DFT results

Formula	Symmetry	Case	Functional	Remark	Result
4H-SiC	P6₃mc, no. 186	substitutional hafnium on the carbon site, 4H polytype, hexagonal (h) C site, charge +2, Hf relaxed off the site, like an interstitial beside a vacancy	PBEsol	from a small supercell, whose images affect the defect strongly	minimum principal value of the onsite force-constant tensor Φii of the hafnium atom 23.7 eV/Å²; on-site force constant of Hf along the intermediate principal axis 33.7 eV/Å²; maximum principal value of the onsite force-constant tensor Φii of the hafnium atom 38.0 eV/Å²
Ta substituting for Si at the Σ11 (113)[1-10] symmetric tilt grain boundary in fluorite CoSi2	-	one solute atom per 0.94 nm²	r2SCAN	not checked against measurements; the host has moments that may be an artifact; the fracture surfaces are metastable	Rice-Wang change in cleavage work per impurity atom (negative when embrittling), impurity left in place on cleavage 0.28 eV; solute-induced change in work of separation, without solute migration to a more stable surface site 0.05 J/m2; E_seg^FS (substitutional in bulk CoSi₂ → as-cleaved surface site, negative = bound) -0.30 eV
Cl⁻ production by DEA to gas-phase ZrH₂Cl with ZrH₂ as the neutral fragment	-	-	CCSD(T)//ωB97X-D3(BJ)	not checked against measurements; a structure keeps a stray imaginary mode	reaction threshold energy from thermochemistry at 0 K 1.88 eV
CH₃CH(CH₃)NCCH₃ on the Al/Ni-terminated (110) surface of NiAl	-	-	RPBE//rev-vdW-DF2	the same calculation in rev-vdW-DF2 missed its lab check	E_form (ref. CH₄(g), NH₃(g), H₂(g)) 5.56 eV